Calculated properties

Cs2RbAsF6 in Fm-3m by DFT (PBEsol) => volume 20.7 Å³/atom
A15 W3Si by AM05 => volume 14.5 Å³/atom
YCrF6 in R-3, in the unit cell of BiCrF6 by r2SCAN meta-GGA => lowest optical phonon at the zone centre (negative if imaginary) 109.9 cm⁻¹
NbRuMo4 in Cmm2 by SevenNet-l3i5 (machine-learned potential) => bulk modulus 247 GPa
Na4PdPtSe4 in Cm by r²SCAN+D3(BJ) => hole mass (harmonic mean over directions) 1.145 m_e
WO2 in Fm-3m, under biaxial strain of -0.5% in the (001) plane by HSE06 hybrid DFT => lowest optical phonon at the zone centre (negative if imaginary) -203.2 cm⁻¹
TlPbTeBr in R3m by MGGAC => electron effective mass 0.49 m_e
BaTaNbO6 in Cm by RS-DDH => computed smallest direct gap 6.163 eV